Computed values

## the aqueous cleavage of the Si-N bond of SiF3-NH2 (a cluster model of silicon nitride) by HF with H3O⁺, 3 further explicit waters, etchant at 1 mol/L, its parts already together, associative path
PBE0-D3(BJ)/SMD//B3LYP-D4 results
remark: this method missed its lab check
Gibbs free energy of the product complex relative to the separated reactants at 25 °C: -87.5 kJ mol⁻¹